Task: estimate the GGA-PBEsol result for Er on Hf's site in monoclinic HfO2 (P21/c) (charge -1).
Answer: smallest eigenvalue of the on-site force-constant matrix of Er 18.2 eV/Å², intermediate principal value of the onsite force-constant tensor Φii of the erbium atom 20.3 eV/Å² and on-site force constant of Er along the stiffest direction 21.2 eV/Å²